Calculated properties

## Al2AsSb (space group R3m)
DFT-LDA results
remark: without LO-TO splitting
highest-frequency Γ mode without LO–TO splitting: 362 cm⁻¹

## TaMoS4 (space group P-6m2), neutral Cu_i, 24-atom host supercell, chemical potentials taken from the elemental phases
rev-vdW-DF2 results
formation enthalpy: -0.14 eV

## Zn4GeSiO8 (space group I-4), neutral Zn_i, 28-atom host supercell, chemical potentials taken from the elemental phases
LAK results
remark: doubtful: it includes the strain energy of another functional's geometry
formation enthalpy: 4.11 eV

## MgF2, (100) film, about 9 Å thick
DFT-LDA results
IP: 9.84 eV

## ZrPbS2F2, neutral Pb_Zr in a sheet, 24-atom host supercell, chemical potentials taken from the elemental phases
MACE-MPA-0 (machine-learned potential) results
formation enthalpy: 2.90 eV

## MoWO6 (space group Pmn2_1), isolated sheet, 2-layer stack
r²SCAN results
conduction band minimum below the vacuum level: 7.09 eV

## α-vanadium(V) oxide, (010) surface plane, d_slab = 11.5 Å
GGA-PBE results
remark: doubtful: it includes the strain energy of another functional's geometry
surface energy γ: 0.42 J m-2

## diamond cubic Si (space group Fd-3m), (111) surface, 9.4 Å film, hydrogen-capped
GGA-PBEsol results
conduction band minimum below the vacuum level: 3.79 eV

## GeSi13 (space group R3m), P_Si (site 5 of 13), sublattice concentration 1/39
GGA-PBE results
unit-cell parameter a: 3.879 Å
c-axis lattice parameter: 66.38 Å
avg. dopant–NN distance (4 neighbors): 2.362 Å
relative change in volume per atom: -0.585 %

## cubic tantalum carbide, neutral C_i, supercell of 32 atoms, under tantalum-rich conditions
optB88-vdW results
remark: doubtful: it includes the strain energy of another functional's geometry
formation enthalpy: 7.12 eV

## tantalum nitride (space group P-62m), (10-10) surface plane, d_slab = 7.4 Å
DFT-LDA results
surface energy γ: 3.17 J m-2

## SnTi3S8 (space group P-3m1), neutral Sn_S (next to 3 Ti), 36-atom host supercell, chemical potentials taken from the elemental phases
PBE+D3(BJ) results
formation enthalpy: 0.59 eV